First-principles data

crystal, case, method, remark, ionization potential [eV]
GeBi₂Te₄, "isolated sheet, +2% uniaxial strain along a shortest lattice vector, other dimensions held", HSE06, -, 5.50
SnGeSSe, isolated sheet, LAK, doubtful, 4.67